bare Ge(100), with buckled dimers (p(2×2)), surface Ge atom (bonded to 3 Ge, and to Al of the adsorbate; 0.3 Å below the adsorbate-free surface's top heavy atom) beside intact adsorbed AlMe2Cl, coverage 0.78 per nm²
functional: HSE06 ΔSCF on r2SCAN+rVV10 geometries
remark: its lab check passed, but had no case like this; a 3p hole stands in for the 3d one; at best metastable, as a reacted form is lower
core-level Ge 3d5/2 binding energy (from the vacuum level of the adsorbate-free surface, calibrated to one measured line): 33.57 eV
core-level Ge 3d5/2 binding-energy shift (relative to the substrate's own line): -0.25 eV